With r2SCAN, we obtain for a Ga atom (bonded to 4 O; 3.88 Å from the defect) at an O vacancy with one H 4.0 Å away (charge +1; as H on metal; the missing O was bonded to 3 Ga; the metals nearest to the vacant site are Ga at 1.7 Å, Ga at 2.1 Å, Ga at 2.4 Å, Ga at 3.0 Å and Ga at 3.4 Å) in amorphous Ga-Zn mixed oxide with a molar Ga-to-Zn ratio of 5:1 (remark: such values missed their lab check; a learned potential made the glass; includes a lasting rearrangement of the glass) a quadrupole coupling C_Q of ⁷¹Ga of -6.2 MHz and a field-gradient asymmetry η of 0.79. With harmonic transition-state theory on optB88-vdW//rev-vdW-DF2, we obtain for the reaction Al(acac)Cl* → AlCl* + acac* on Al/Cu-terminated η2-CuAl(001) (axes b < c < a) (acac: acetylacetonate) (remark: the same calculation in rev-vdW-DF2 missed its lab check on barriers) a log10 of the forward rate constant in s⁻¹ (200 °C) of -3.3, a log10 of the forward rate constant in s⁻¹ (300 °C) of 0.0, a log10 of the forward rate constant in s⁻¹ (400 °C) of 2.3 and a log10 of the backward rate constant in s⁻¹ (300 °C, per site at unit coverages) of 8.3. Calculations on I adsorbed on clean Nb(110), coverage 1.1 nm⁻² (0.92 nm² surface cell) with r²SCAN+rVV10 yield a number of broken back bonds in the cell of 0. With r²SCAN+rVV10, we obtain for rock-salt Al$_{0.67}$Sc$_{0.33}$N co-doped with 2.08 at.% Mg and 2.08 at.% Si (cation basis) (σ = 0, single SQS configuration, Al$_{30}$Sc$_{16}$SiMgN$_{48}$) (remark: not checked against measurements) a lattice constant a of 4.214 Å. Calculations on a ferroelectric o-phase (Pca21) ZrO$_2$ (111) layer between two grounded Ru (0001) contacts (6 cation planes thick, hcp Ru strained to fit the film, abrupt single-domain model, polarization counted from cubic fluorite, with 1/2 O removed and 1/2 F added for each outermost cation at its top interface, polarized toward the top interface) with LDA on r²SCAN+rVV10 geometries (remark: not checked against measurements) yield an out-of-plane electric field in the film (negative if it opposes the polarization) of 0.8 MV/cm. Calculations on the dissociation of adsorbed CHCCHC into adsorbed CCHCC and H on the Al/Ru-terminated RuAl(110) surface with harmonic transition-state theory on r²SCAN+rVV10//rev-vdW-DF2 (remark: the same calculation in rev-vdW-DF2 missed its lab check on barriers; the slab's lower magnetic state isn't used) yield a log10 of the forward rate constant in s⁻¹ (200 °C) of 6.9, a log10 of the forward rate constant in s⁻¹ (300 °C) of 8.0, a log10 of the forward rate constant in s⁻¹ (400 °C) of 8.8 and a log10 of the backward rate constant in s⁻¹ (300 °C, per site at unit coverages) of 6.0. Calculations on an O atom (bonded to 2 In and 1 Ga; 3.90 Å from the defect) at an O vacancy holding one H (charge -1; as H on metal; the missing O was bonded to 2 In and 2 Ga; nearest metals Ga at 2.3 Å, In at 2.3 Å, Ga at 2.5 Å, In at 2.7 Å and Ga at 2.8 Å) in amorphous In-Ga mixed oxide with a molar In-to-Ga ratio of 1:1 with r2SCAN (remark: not checked against measurements; a learned potential made the glass; it may ionize in a larger cell; metals trap two of the electrons, and in HSE06 such forms are almost never as stable as charge +1; without the cell's charged background, about 0.2 eV higher per unit of positive charge; with the core hole its sign may differ) yield an initial-state O 1s binding-energy shift (relative to its element's mean in the defect-free film) of 0.26 eV and an initial-state O 1s binding-energy shift (relative to the same atom without the defect) of 0.01 eV. With r²SCAN on HSE06 geometries, we obtain for Sn on P's site in zinc-blende GaP (F-43m) (charge +1, spin 1, about C3v symmetry, nucleus: Ga with 3 P at 2.35 Å and 1 Sn at 2.53 Å, 2.53 Å from the atom with the most spin) (remark: the ground state is unsure) a net spin on the atom (in its Voronoi cell) of -0.004 electrons. Calculations on gaseous TeMe(NCO) (name: (isocyanato)(methyl)tellurium) with G0W0@ωB97X-D3(BJ)//ωB97X-D3(BJ) (remark: not checked against measurements) yield a binding energy of occupied level 2 (counted from the highest, with levels of like energy grouped) of 10.7 eV, a binding energy of occupied level 3 (counted from the highest, with levels of like energy grouped) of 11.5 eV, a binding energy of occupied level 4 (counted from the highest, with levels of like energy grouped) of 12.4 eV, a binding energy of occupied level 5 (counted from the highest, with levels of like energy grouped) of 14.6 eV, a binding energy of occupied level 6 (counted from the highest, with levels of like energy grouped) of 15.2 eV and a binding energy of occupied level 7 (counted from the highest, with levels of like energy grouped) of 15.7 eV. With r2SCAN, we obtain for 4H-SiC (P63mc) with Tl on 2.78% of the C sites (1.3×10²¹ cm⁻³) (periodic array of neutral dopants, site beside 4 Si (hexagonal), at the undoped r2SCAN lattice, site symmetry 3m, no spin-orbit coupling) (remark: not checked against measurements; another form is close in energy, and other methods may prefer it) a shift of the valence band edge on doping (aligned at the host's cores) of -0.180 eV, a spectral weight kept by the valence band edge of 81 %, a share of the valence band edge on Tl of 0.7 %, a spin splitting of the valence band edge (minority minus majority) of 0.006 eV, a shift of the conduction band edge on doping (aligned at the host's cores) of 0.019 eV and a spectral weight kept by the conduction band edge of 85 %. With r²SCAN+rVV10, we obtain for S-covered 4H-SiC(11$\bar{2}$0) (bare starting surface, 0.9 S nm⁻²) (1.07 nm² surface cell) (remark: this method missed its lab check on level shifts) a shift of the vacuum level from the unmodified surface (against the potential deep in the slab) of 0.05 eV. Calculations on Sc$_{Ga}$-F$_{N}$ in GaN (gallium(III) nitride) (net charge +2 e) with r2SCAN yield a Bader charge of N (mean over 2 atoms 4.0 Å from the defect's centre) of -1.60 e.